Task: estimate the HSE06 with r2SCAN's spin-orbit shift result for TeO2 on HfSe3.
Answer: theoretical band gap of HfSe3 1.05 eV and theoretical band gap of TeO2 3.67 eV

Task: estimate the HSE06 with r2SCAN's spin-orbit shift result for monolayer MgCl2 stacked on monolayer SnS.
Answer: theoretical band gap of SnS 2.13 eV and theoretical band gap of MgCl2 7.44 eV

Q: What does HSE06 with r2SCAN's spin-orbit shift give for GeI2 on CdI2?
A: The theoretical band gap of CdI2 is 3.12 eV and the theoretical band gap of GeI2 is 2.66 eV.

Q: What does HSE06 with r2SCAN's spin-orbit shift give for monolayer ZrNI stacked on monolayer WSi2N4?
A: The theoretical band gap of WSi2N4 is 2.73 eV and the theoretical band gap of ZrNI is 1.17 eV.

Q: What does HSE06 with r2SCAN's spin-orbit shift give for monolayer In2Se3-tet stacked on monolayer SnS?
A: The theoretical band gap of SnS is 2.13 eV and the theoretical band gap of In2Se3-tet is 1.50 eV.

Q: What does HSE06 with r2SCAN's spin-orbit shift give for monolayer ZrNBr stacked on monolayer MoSe2?
A: The theoretical band gap of MoSe2 is 1.79 eV and the theoretical band gap of ZrNBr is 2.58 eV.

Q: What does HSE06 with r2SCAN's spin-orbit shift give for monolayer MoxW1−xTe2 (x = 0.5) stacked on monolayer MoSeTe?
A: The theoretical band gap of MoSeTe is 1.59 eV and the theoretical band gap of Mo0.5W0.5Te2 is 1.29 eV.

Q: What does HSE06 with r2SCAN's spin-orbit shift give for LaOCl on Bi2Se3?
A: The theoretical band gap of Bi2Se3 is 0.915 eV and the theoretical band gap of LaOCl is 5.90 eV.

Q: What does HSE06 with r2SCAN's spin-orbit shift give for monolayer HfS2 stacked on monolayer PtTeSe?
A: The theoretical band gap of PtTeSe is 1.13 eV and the theoretical band gap of HfS2 is 2.01 eV.

Q: What does HSE06 with r2SCAN's spin-orbit shift give for monolayer YOBr stacked on monolayer GaS?
A: The theoretical band gap of GaS is 3.30 eV and the theoretical band gap of YOBr is 5.89 eV.

Task: estimate the HSE06 with r2SCAN's spin-orbit shift result for monolayer BN stacked on monolayer ZrSSe.
Answer: theoretical band gap of ZrSSe 1.38 eV and theoretical band gap of BN 5.65 eV

Q: What does HSE06 with r2SCAN's spin-orbit shift give for Mg(OH)2 on arsenene?
A: The theoretical band gap of arsenene is 2.12 eV and the theoretical band gap of Mg(OH)2 is 4.69 eV.

Task: estimate the HSE06 with r2SCAN's spin-orbit shift result for YOI on SnS2.
Answer: theoretical band gap of SnS2 2.46 eV and theoretical band gap of YOI 4.44 eV

Q: What does HSE06 with r2SCAN's spin-orbit shift give for monolayer LaOCl stacked on monolayer SnS?
A: The theoretical band gap of SnS is 2.13 eV and the theoretical band gap of LaOCl is 5.90 eV.

Q: What does HSE06 with r2SCAN's spin-orbit shift give for monolayer MoxW1−xS2 (x = 0.75) stacked on monolayer BiTeBr?
A: The theoretical band gap of BiTeBr is 1.41 eV and the theoretical band gap of Mo0.75W0.25S2 is 2.06 eV.

Q: What does HSE06 with r2SCAN's spin-orbit shift give for WSeS on MoTe2?
A: The theoretical band gap of MoTe2 is 1.37 eV and the theoretical band gap of WSeS is 1.90 eV.

Q: What does HSE06 with r2SCAN's spin-orbit shift give for SrFI on TiNBr?
A: The theoretical band gap of TiNBr is 1.60 eV and the theoretical band gap of SrFI is 5.42 eV.

Q: What does HSE06 with r2SCAN's spin-orbit shift give for MoSTe on GaSe?
A: The theoretical band gap of GaSe is 2.98 eV and the theoretical band gap of MoSTe is 1.49 eV.

Q: What does HSE06 with r2SCAN's spin-orbit shift give for monolayer In2Se3-tet stacked on monolayer WSeS?
A: The theoretical band gap of WSeS is 1.90 eV and the theoretical band gap of In2Se3-tet is 1.50 eV.

Task: estimate the HSE06 with r2SCAN's spin-orbit shift result for monolayer MoS2 stacked on monolayer BiOI.
Answer: theoretical band gap of BiOI 2.01 eV and theoretical band gap of MoS2 2.07 eV

Task: estimate the HSE06 with r2SCAN's spin-orbit shift result for monolayer WSeS stacked on monolayer MoTeS.
Answer: theoretical band gap of MoTeS 1.49 eV and theoretical band gap of WSeS 1.90 eV

Q: What does HSE06 with r2SCAN's spin-orbit shift give for monolayer InOCl stacked on monolayer BiTeI?
A: The theoretical band gap of BiTeI is 1.17 eV and the theoretical band gap of InOCl is 4.25 eV.

Q: What does HSE06 with r2SCAN's spin-orbit shift give for monolayer SnS stacked on monolayer HfSe3 (remark: unreliable, as it has next to no gap)?
A: The theoretical band gap of HfSe3 is 1.05 eV and the theoretical band gap of SnS is 2.13 eV.

Q: What does HSE06 with r2SCAN's spin-orbit shift give for monolayer PtS2 stacked on monolayer MoTeSe?
A: The theoretical band gap of MoTeSe is 1.59 eV and the theoretical band gap of PtS2 is 2.62 eV.